{"formula": "tetragonal Ru₂GaP", "sg": "P4/mmm", "case": "in the Ru₂AlP lattice", "xc": "DFT (PBEsol)", "basal-plane ρλ [10⁻¹⁶ Ω m²]": 10.79, "ρλ product along [001] [10⁻¹⁶ Ω m²]": 16.41}